Computed values

dissociative electron capture by gaseous Fe(CO)(NO) to form the Fe(CO)⁻ anion and neutral NO / r²SCAN-D4//ωB97X-D3(BJ) (remark: not checked against measurements) / thermochemical threshold energy at 0 K 1.90 eV
gaseous VO(NH2)2, name: diamidooxovanadium / ωB97X-D3(BJ) / V-O distance 1.563 Å / V-N distance (center to ligand) 1.859 Å / N-V-N angle 125 degrees / N-V-O angle 118 degrees
Cu in place of one Al atom 2.1 Å below the Al/Ni-terminated NiAl(110) surface / BEEF-vdW on rescaled rev-vdW-DF2 geometries (remark: the same calculation in rev-vdW-DF2 missed its lab check on pure metals) / substitution energy (Cu taken from solid Cu, Al returned to solid Al) 1.24 eV / segregation energy (from the like site 4.2 Å deep, negative if this site is favored) 0.15 eV
substitutional Al on an In site near the amorphous HfO₂/amorphous In₂O₃ interface, a-In₂O₃ side of interface 1, d = 3.0 Å / TASK (remark: one site in one model; the glass itself may hold the carrier; the same calculation in HSE06 missed its lab check) / transition level above valence band of amorphous In2O3 (+2/0) 0.77 eV
amorphous oxide with a metal composition of In:Ga:Zn = 10:1:1, O atom (bonded to 3 In and 1 Ga; 3.04 Å from the defect) at an O vacancy (charge 0; the missing O was bonded to 4 In; nearest metals In at 1.7 Å, In at 2.3 Å, In at 2.6 Å, In at 2.7 Å and Ga at 3.4 Å) / LAK on r²SCAN geometries (remark: such values missed their lab check; a learned potential made the glass; it may ionize in a larger cell) / quadrupole coupling C_Q of ¹⁷O -2.83 MHz
hafnon (hafnium silicate), Hᵢ defect, using elemental reference phases for the atomic chemical potentials / HSE06 hybrid DFT (remark: a lower state may be missing; not checked against measurements) / formation energy with Fermi level in mid gap 0.93 eV / most stable charge with Fermi level in mid gap 1 e / formation energy with Fermi level at valence band top (charge +1) -2.67 eV / formation energy with Fermi level at valence band top (charge -1) 6.81 eV
titanium at a Σ5 coincidence-site-lattice symmetric tilt boundary in fcc Cu, (210) plane and [001] tilt axis, GB solute coverage = 1.17 atoms nm⁻² / DFT (PBEsol) (remark: the same calculation in r2SCAN missed its lab check) / segregation energy from its most stable site in bulk Cu (negative if bound) (most stable site) -0.39 eV
densified amorphous SiO2, reaction Si-O + H2O → Si-OH + H-O of one molecule with one Si-O bond, mean over 3 typical bonds / r²SCAN on r²SCAN+rVV10 geometries (remark: the same calculation in r2SCAN+rVV10 missed its lab check on reaction energies; the glass is a bond-switching model; at some sites the attacked bond doesn't fully break) / reaction energy (from the free gas and the empty glass, negative if favourable) 1.06 eV
surface reaction CH₃NH₂_ads → CH₃_ads + NH₂_ads at the Hf/N-terminated (100) surface of HfN / r²SCAN+rVV10//rev-vdW-DF2 (remark: the same calculation in rev-vdW-DF2 missed its lab check; the program warned about an electronic state) / activation barrier from the adsorbed reactant 1.39 eV / energy of the transition state relative to the gas-phase reactant 0.04 eV
gaseous YOBr, name: bromooxoyttrium / ωB97X-D3(BJ) / Hirshfeld charge on the Y atom 0.95 e / Hirshfeld charge on the O atom -0.61 e / Hirshfeld charge on the Br atom -0.34 e
surface reaction CH₃NCH(ads) + O(ads) → CH₃NC(ads) + OH(ads) on Mo(111) / harmonic transition-state theory on RPBE//rev-vdW-DF2 / log10 of the forward rate constant in s⁻¹ (200 °C, per site at unit coverages) 7.6 / log10 of the forward rate constant in s⁻¹ (300 °C, per site at unit coverages) 8.5 / log10 of the forward rate constant in s⁻¹ (400 °C, per site at unit coverages) 9.1 / log10 of the backward rate constant in s⁻¹ (300 °C, per site at unit coverages) 8.2
amorphous InGaZnO₄ containing one interstitial N₂ molecule, at a void-edge site hosting molecular N₂ at q = 0, one N coordinated to In at 2.54 Å, the other not metal-coordinated, E_F = E_C, N₂ gas reference / HSE06 hybrid DFT (remark: a learned potential made the glass; not checked against measurements; without dispersion; one site in one model) / formation energy (charge 0) 1.60 eV
polar orthorhombic (Pca21) ZrO2 with Ti on 6.25% of the cation sites, (111) film at -1% biaxial strain, one quasi-random Zr30Ti2O64 cell / DFT (PBEsol) (remark: not checked against measurements) / mean static permittivity (at fixed strain) 27.4 / static permittivity normal to the film (at fixed strain) 28.2 / mean optical permittivity 5.66 / static permittivity along the long axis a (at fixed strain) 23.6 / static permittivity along b (at fixed strain) 30.1 / static permittivity along the polar axis c (at fixed strain) 28.6
W_6/hydroxylated α-Al₂O₃(0001) with 15.3 μ-OH per nm², putative global minimum, unreacted with the surface / rev-vdW-DF2 (remark: the same calculation in r2SCAN+rVV10 missed its lab check; may include a change of the surface itself; rests on an intact structure that is metastable against reacting with the surface) / energy to detach one atom as an isolated adatom 5.01 eV
reaction RuCp2* → Ru(cyclo[CCHCHCHCH])(Cp)* + H* on Ru(0001) precovered with 3.8 NH per nm², lateral cell area: 1.59 nm² / harmonic transition-state theory on RPBE//rev-vdW-DF2 (remark: may be too fast, as any rise to the separated fragments isn't counted; the reactant is unbound in this method, so this means little) / log10 of the forward rate constant in s⁻¹ (200 °C) 3.6 / log10 of the forward rate constant in s⁻¹ (300 °C) 5.2 / log10 of the forward rate constant in s⁻¹ (400 °C) 6.3
gaseous Cp, name: cyclopentadienyl radical / ωB97X-D3(BJ) / C-H bond length 1.082 Å / shortest C-C bond length 1.361 Å / longest C-C bond length 1.480 Å
the aqueous equilibrium [ScF5(H2O)]²⁻ + F⁻ ⇌ [ScF6]³⁻ + H2O / PBE0-D3(BJ)/SMD//B3LYP-D4 with 12 explicit outer waters (remark: the same calculation in ωB97M-V/SMD missed its lab check; the method's mean absolute error on like measurements is 2.2 log units) / log10 of the binding constant at 25 °C -3.4
polar o-phase of ZrO₂ (Pca2₁), (001) layer, 0% biaxial strain, lowest polarization-inversion path found with no constraint on the path, 32 formula units / r²SCAN+rVV10 (remark: not checked against measurements) / switching barrier 33.6 meV per formula unit
amorphous oxide with a metal composition of In:Ga:Zn = 2:1:1, Zn atom (bonded to 6 O at 1.95 to 2.44 Å), defect-free, melt-quenched sample 2 / LAK on r²SCAN geometries (remark: such values missed their lab check; a learned potential made the glass) / quadrupole coupling C_Q of ⁶⁷Zn -27.8 MHz
Si2Cl6 adsorbed on Si-terminated Mo3Si(110) / optB88-vdW//rev-vdW-DF2 (remark: the same calculation in rev-vdW-DF2 missed its lab check on binding energies) / harmonic free energy of adsorption at 10 Pa (200 °C) 0.59 eV / harmonic free energy of adsorption at 10 Pa (300 °C) 0.86 eV / harmonic free energy of adsorption at 10 Pa (400 °C) 1.12 eV
first transition state in the aqueous cleavage of the Si-N bond of Si(OH)3-NHSiH3 (a cluster model of silicon nitride) by H3PO4 with H3O⁺, 3 further explicit waters, etchant at 1 mol/L, its parts already together, associative path; at this point: Si-O forms / ωB97M-V/SMD//B3LYP-D4 / Si-N Wiberg bond order (bond to the leaving group) 0.54 / intrinsic atomic orbital charge on the central Si 1.90 e / intrinsic atomic orbital charge on the leaving N -0.94 e / Si-O Wiberg bond order (forming bond) 0.09
solid Pr(C5HMe4)3 (C5HMe4 has SMILES Cc1c(C)c(C)[cH-]c1C), molecular solid crystallizing in R3̄, primitive cell containing 2 formula units / rev-vdW-DF2 / density 1.456 g/cm³ / lattice constant a 15.584 Å / lattice constant c 16.419 Å / lowest optical phonon wavenumber at Γ 32 cm-1
amorphous In-Ga-Zn oxide (In:Ga:Zn = 3:1:2), O atom (bonded to 1 In and 2 Ga; 2.53 Å from the defect) at interstitial H (charge -1; as H on metal; nearest metals In at 1.7 Å, Ga at 2.9 Å, In at 3.0 Å, In at 3.4 Å and In at 3.4 Å) / r2SCAN meta-GGA (remark: not checked against measurements; a learned potential made the glass; usually not the lowest form at this charge; without the cell's charged background, about 0.2 eV higher per unit of positive charge; with the core hole its sign may differ) / initial-state O 1s binding-energy shift (relative to its element's mean in the defect-free film) 0.45 eV / initial-state O 1s binding-energy shift (relative to the same atom without the defect) -0.10 eV
Ge(100)-(2×1):Cl with one Cl on each dimer atom, etch step (*Ge)GeCl3 + *Ge-Cl → *Ge-*Ge + GeCl4(g), where the two that stay were already bonded before the step (GeCl4 leaving, with a neighbour's Cl; once the site has reacted with 2 HCl), A = 1.28 nm² per surface cell / r²SCAN+rVV10 (remark: not checked against measurements; includes the strain of a crowded layer) / reaction energy (to the adsorbed products, before desorption) 0.84 eV
amorphous In-Ga-Zn oxide (In:Ga:Zn = 1:1:2), Zn atom (neighbours O at 1.83, 1.91 and 2.20 Å; H at 1.65 Å; nearest metal Ga at 2.74 Å; 1.65 Å from the defect) at an O vacancy holding one H (charge +1; as H on metal; the missing O was bonded to 1 In and 3 Zn; nearest metals Zn at 1.8 Å, In at 2.1 Å, Zn at 2.3 Å, Zn at 2.5 Å and Zn at 3.6 Å) / LAK ΔSCF on r²SCAN geometries (remark: not checked against measurements; a learned potential made the glass; without the cell's charged background, about 0.2 eV higher per unit of positive charge) / core-level Zn 2p binding-energy shift (relative to its element's mean in the defect-free film) 0.32 eV
wurtzite GaN with charge-compensating vacancies on 4.17% of cation sites and 4.17% of N sites, no applied stress or strain, modeled with a Ga₄₆N₄₆ cell / r2SCAN meta-GGA (remark: not checked against measurements) / longitudinal sound speed along c at open circuit 7.54 km/s
the Σ9 (552)/(-1-12)[1-10] asymmetric tilt grain boundary in fcc Al / DFT (PBEsol) (remark: not checked against measurements) / work of separation 1.72 J/m²
single H2O inserted into amorphous In-Ga-Zn oxide (3:1:1 cation ratio) as an intact molecule or an OH pair, at a site beside a void where it rests at charge 0 as two hydroxyls, with O bonded to In at 2.20 Å, In at 2.21 Å, In at 2.42 Å, and O bonded to Ga at 1.88 Å, In at 2.16 Å, Fermi level at the conduction band minimum, against water vapour / r2SCAN meta-GGA (remark: a learned potential made the glass; not checked against measurements, and a related check on crystals missed; without dispersion; one site in one model) / formation energy (charge 0) -1.24 eV
aqueous-phase scission of the germanium–tin bond in GeH₃-SnH₃ (a molecular model for GeSn) by the HF₂⁻ ion, direct reaction in 1 M etchant without forming an adduct, 3 extra explicit solvent waters / r²SCAN-D4/SMD//B3LYP-D4 (remark: this method missed its lab check) / Gibbs energy of the reactant complex relative to the separated reactants (25 °C) 28.7 kJ/mol / Gibbs energy of the first intermediate relative to the separated reactants (with the bond broken and a new group on the center, 25 °C) 95.4 kJ/mol / Gibbs energy of the second intermediate relative to the separated reactants (with the bond broken and a new group on the center, 25 °C) 104.3 kJ/mol / Gibbs energy of the third transition state relative to the separated reactants (H transfer, 25 °C) 117.0 kJ/mol / Gibbs energy of the product complex relative to the separated reactants (25 °C) 47.3 kJ/mol
rutile TiO₂ with 1 Ca_Ti and 1 V_O per 16-f.u. cell, lowest arrangement found, stress-free, space group Fmm2 / DD-PBE0 on r²SCAN+rVV10 geometries (remark: not checked against measurements; the rutile cell can't hold a distortion that may lower it) / calculated band gap 3.3 eV
Si (silicon), Zrᵢ defect, charge +2, spin 1, about C3v symmetry, nucleus: Si with 4 Si at 2.32 to 2.46 Å and 1 Zr at 2.57 Å, 2.57 Å from the atom with the most spin / HSE06 hybrid DFT / net spin on the atom (in its Voronoi cell) 0.079 electrons / net s spin on the atom (in its PAW sphere) -0.001 electrons / net p spin on the atom (in its PAW sphere) 0.012 electrons / net d spin on the atom (in its PAW sphere) 0.006 electrons
rock salt Al0.75Sc0.25N with Be on 4.17% of the cation sites and O on 4.17% of the anion sites, stress-free, one quasi-random Al34Sc12Be2N46O2 cell / r²SCAN+rVV10 (remark: this method missed its lab check) / energy relative to the wurtzite phase 172.6 meV per formula unit